First-principles data

Task: estimate the scalar-relativistic r2SCAN result for a two-atom system of uncharged Si and K in free space (lowest electronic state found, spin-unrestricted).
Answer: expectation value of the S² operator with the atoms 0.15 Å apart 3.75, expectation value of the S² operator with the atoms 0.2 Å apart 0.75, expectation value of the S² operator with the atoms 0.25 Å apart 0.75, expectation value of the S² operator with the atoms 0.3 Å apart 0.75, expectation value of the S² operator with the atoms 0.35 Å apart 0.75 and expectation value of the S² operator with the atoms 0.4 Å apart 0.75